Calculated properties

With an optimally tuned hybrid (PBE-based), we obtain for barium tetragermanate-type BaSi4O9 (P321, No. 150) a short-range HFX fraction α_SR (tuned) of 35.2 % and a position variance ⟨r²⟩ − ⟨r⟩² of the tuning Wannier function of 0.85 Å².
Calculations on GeSiS4 (I-4) with HSE06 yield a theoretical band-gap energy of 3.45 eV.
Calculations on chalcopyrite BeSnAs2 with DD-r²SCANH with spin-orbit coupling yield a theoretical band-gap energy of 1.24 eV.
Calculations on Sb2Te2S (R-3m, No. 166) (elements: metals) with r²SCAN+rVV10 yield an energy cost of the most favourable interchange of two atoms of different species of 1.08 eV.
Calculations on LiCuSe2 (Pnnm) with r²SCAN+rVV10 yield a cell volume per atom of 18.7 Å³ per atom.
Calculations on stannite Cu2ZnSiTe4 (I-42m) with derived from HSE06, and from the study of doping limits (r²SCAN+rVV10, against HSE06's band edges) yield a Fermi energy range ΔE_F between the two doping limits of 0.47 eV.
With r²SCAN+rVV10, we obtain for the (100) facet of NbO (niobium oxide) (Pm-3m, No. 221) a surface energy γ of 1.93 J/m2.
With r2SCAN, we obtain for CaNb2O6 (calcium niobium oxide) (Pbcn, No. 60) a net spin moment of 0.00 Bohr magnetons per atom.
Calculations on La2Mn6Rh7WO24 (P-1) with HSE06 yield a cell volume per atom of 10.7 Å³ per atom.
Calculations on Ba3SnO5 (barium tin oxide) (I4/mcm, No. 140) with r2SCAN yield a heat of formation of -2.54 eV/atom.
Calculations on BaGa2Sb2 (barium gallium antimonide) (Pnma, No. 62) with r²SCAN+rVV10 yield a volumetric mass density of 5.94 g cm⁻³, an energy above the convex hull of competing phases of -40 meV atom⁻¹ and a cohesive energy of 3.44 eV/atom. Experimentally, it has a density of 5.95 g/cm³ (orthorhombic, calculated from X-ray cell).
Calculations on RaTiO3 (radium titanium oxide) (R3m, No. 160) with r²SCAN+rVV10 yield an electron band mass of 2.39 m0.
With G0W0 from r²SCAN (with r²SCAN's spin-orbit coupling added), we obtain for Ag2ZnGeSeS3 (Cm, No. 8) a theoretical min. direct gap (G0W0, incl. SOC) of 1.56 eV and a theoretical difference between the direct and fundamental band gaps (G0W0+SOC) of 0.00 eV.
With r2SCAN, we obtain for CoSc3O7 (cobalt scandium oxide) (Amm2, No. 38) a volumetric mass density of 4.41 g cm⁻³, an energy above the convex hull of competing phases of 105 meV atom⁻¹ and a cohesive energy of 6.17 eV/atom.
Calculations on the (100) facet of Mn2Te3O8 (C2/c, No. 15) with r²SCAN+rVV10 yield a surface energy γ of 0.59 J/m2.
Calculations on the (010) facet of ScInTe3 (scandium indium telluride) (Cmc21, No. 36) with r²SCAN+rVV10 yield a surface energy γ of 0.13 J/m2.
Calculations on In2GeTe (I-42d, No. 122) with HSE06 yield a theoretical band-gap energy of 0.50 eV.
Calculations on CdSnP2 chalcopyrite with DD-RSH-CAM with spin-orbit coupling yield a theoretical band-gap energy of 1.15 eV. When it is measured, the band gap is 1.17 eV (chalcopyrite, 298 K, direct).
Calculations on SrCu2O4 (strontium copper oxide) (I41/a, No. 88) with r2SCAN yield a theoretical minimum direct band gap of 1.02 eV.
Calculations on Al31Ge16AsTe16 (P2, No. 3) with r2SCAN yield a volumetric mass density of 3.98 g cm⁻³, an energy above the convex hull of competing phases of 40 meV atom⁻¹ and a cohesive energy of 3.57 eV/atom.
Calculations on Y8MnTi4Sn3O28 (P2/m, No. 10) with r²SCANh (remark: the magnetic order is undecided) yield a maximum atomic magnetic moment μ_max of 2.63 μ_B and a spontaneous magnetization of 0.07 T.
Calculations on LiCrTi2N4 (Imma) with PBEsol yield a maximum atomic magnetic moment μ_max of 1.78 μ_B, a spontaneous magnetization of 0.00 T, an absolute value of the spin polarization at E_F of 0.00 % and an E(lowest non-FM order) − E(FM) of -167 meV per magnetic atom.
With r²SCAN+rVV10, we obtain for the (010) facet of γ-K2CO3 a surface energy γ of 0.50 J/m2.
With r²SCAN, against HSE06's band edges, we obtain for interstitial Mg in ZnCN2 (I-42d) a position of the defect's donor level below E_CBM of 1.66 eV and an energy separation between the deepest defect level and the nearest band edge of 1.66 eV.
Calculations on KCu7P8N16 (I-4, No. 82) (spin-unpolarized) with B3LYP yield a theoretical band-gap energy of 3.99 eV.
Calculations on ordered Cd0.2Zn0.8Se0.8S0.2 (Imm2, No. 44) with r²SCAN+rVV10 yield a bulk modulus K of 67 GPa.
Calculations on cubic Co3O4 with r2SCAN yield a volumetric mass density of 6.14 g cm⁻³, an energy above the convex hull of competing phases of -98 meV atom⁻¹ and a cohesive energy of 5.01 eV/atom. Measurements on Co3O4 (Fd-3m) find a density of 6.07 g/cm³ (cubic, 298 K) and a cohesive energy of 4.6535 eV per atom (cubic, 0 K).
With r²SCAN+rVV10, we obtain for the (221) facet of AgInTeSe (Cc, No. 9) a surface energy γ of 0.46 J/m2.
Calculations on a Si atom occupying a S lattice site (SiS) in Tm2S3 (thulium sulfide) (P21/m, No. 11) with the study of a defect (r²SCAN, against HSE06's band edges) yield a formation energy of the defect with the Fermi level at mid-gap, under growth conditions that favour it of 1.96 eV.
With r2SCAN, we obtain for LiCa4B3N6 (Im-3m, No. 229) a volumetric mass density of 2.66 g cm⁻³, an energy above the convex hull of competing phases of -40 meV atom⁻¹ and a cohesive energy of 5.43 eV/atom. Experimentally, it has a density of 2.615 g/cm³ (cubic, X-ray density).
Calculations on Bi3GaO6 (Cmc21) with HSE06 yield a cell volume per atom of 15.8 Å³ per atom.
Calculations on As on Te's site in In2TeSe4 (I4/m) with the study of a defect (r²SCAN+rVV10, against HSE06's band edges) yield a formation energy of the defect with the Fermi level at mid-gap, under growth conditions that favour it of 1.09 eV.